First-principles data

W2Ru6SiGe3 in I4mm
functional: r²SCAN
cell length a: 4.126 Å
lattice constant c: 19.38 Å
mass density: 12.28 g cm⁻³
avg. NN distance r_NN: 2.570 Å

Au9CuAg2 in Cmmm
functional: EAM (force field)
volume per atom: 16.5 Å^3/atom

Sn7C2Si5 in R3m
functional: PET-OMAD-S (machine-learned potential)
volume per atom: 23.4 Å^3/atom

PbTe2 in I4/mcm
functional: MACE-MPA-0 (machine-learned potential)
heat of formation: -0.21 eV/atom

Cu2MnSiS3Se in Cm, at 2.5 GPa
functional: optPBE-vdW
maximum spin magnetic moment on a single atom: 4.137 μB

Nb6GeSb in Pm-3
functional: OFR2
volume per atom: 17.5 Å^3/atom

V4AlSn in I422, cell parameters taken from Ta4AlSn
functional: HSE06
compression modulus: 58 GPa

Cd2Hg4S3Se3 in P3m1
functional: PBEsol
remark: without LO-TO splitting
maximum zone-center phonon frequency (no LO-TO splitting): 274 1/cm

CsCl-type SrSe in Pm-3m
functional: HSE06
calculated E_g: 2.18 eV
experimental value: SrSe (NaCl type, Fm-3m): optical gap = 3.73 eV (300 K, absorption edge)

h-zirconium ruthenium phosphide, ε_biax = +0.5% in the (11-20) plane
functional: r²SCAN
cell length a: 6.466 Å
lattice constant c: 3.825 Å
mass density: 8.070 g cm⁻³
avg. NN distance r_NN: 2.544 Å
shortest Ru–neighbor distance in the first coordination shell: 2.470 Å
longest Ru–neighbour distance in the first coordination sphere: 3.032 Å
experimental value: unstrained ZrRuP (Fe2P type, P-62m): a = 6.459, c = 3.778 Å (298 K)

CaNiO2 in P4/mmm
functional: MACE-MPA-0 (machine-learned potential)
volume per atom: 12.1 Å^3/atom

MgNiAg4Si2S8 in Amm2
functional: PBEsol
N(E) within ~0.4 eV of E_F: 0.377 states/eV per atom
spin polarisation in the vicinity of the Fermi level: -12.07 %
maximum spin magnetic moment on a single atom: 0.830 μB